DFT results

HSE06 predicts that a (110)-oriented cubic Ru₂SiTi surface (Fm3̄m, No. 225) (slab thickness = 14.7 Å) has a density of states within about 0.2 eV of the Fermi level of 0.198 states/eV per atom.
WC gives tetragonal Cu₈Sn (I4/mmm, No. 139) (remark: doubtful) a density of states within about 0.2 eV of the Fermi level of 0.263 states/eV per atom.
r2SCAN+rVV10 predicts that monoclinic CrNbO₆Sr₂ (C2/m, No. 12) (remark: not the ground state) has a largest spin moment on one atom of 2.482 μB.
HSE06 gives a (001)-oriented orthorhombic Fe₂GeO₅ surface (Cmcm, No. 63) (slab thickness = 9.4 Å) a largest spin moment on one atom of 4.103 μB.
HSE06 gives a (110)-oriented monoclinic Au₃CuPd₂Sn₆ surface (C2/m, No. 12) (slab thickness = 12.3 Å) a calculated band gap of 0.00 eV.
r2SCAN+rVV10 gives tetragonal CuNiTi₆ (P4/mmm, No. 123) a density of states within about 0.4 eV of the Fermi level of 1.084 states/eV per atom and an energy of mixing from Ti3Cu and Ti3Ni in the P4/mmm structure of 11.59 meV/atom.
r2SCAN predicts that the point defect N(C) (site 3 of 4) in tetragonal C₆Ti₅Zr (P4/mmm, No. 123) (site fraction 1/24) has a lattice constant a of 3.116 Å, a lattice constant c of 13.18 Å, a mean distance from the doped site to its 6 nearest neighbours of 2.242 Å and a change in volume per atom of -0.282 %.
r2SCAN predicts that orthorhombic CoPt₂W (Cmcm, No. 63) has a density of states within about 0.4 eV of the Fermi level of 0.816 states/eV per atom, a spin polarisation near the Fermi level of -11.01 %, a largest spin moment on one atom of 1.832 μB and an energy of mixing from WCo3 and WPt3 in the P63/mmc structure of -28.88 meV/atom.
r2SCAN gives the (10-10) surface of Sr2Mg6Sn3 (P-62m) (22.4 Å film) a density of states within about 0.2 eV of the Fermi level of 0.266 states/eV per atom.
MACE-MPA-0 (machine-learned potential) gives a (112̄0)-oriented hexagonal CuSnZr surface (P6₃mc, No. 186) (slab thickness = 8.8 Å) a surface energy of 1.32 J/m².
N12 gives As substituting for S (next to 3 Ti) in a sheet of ZrTi2Sn2S10 (1 in 30) a calculated widest gap near the Fermi level of 0.352 eV and a calculated gap between filled and empty levels of 0.000 eV.
PBEsol gives the point defect Cd(Ca) (3-fold site) in tetragonal AuCa₈Pt₅ (I4̄, No. 82) (site fraction 1/16) a density of states within about 0.4 eV of the Fermi level of 0.385 states/eV per atom.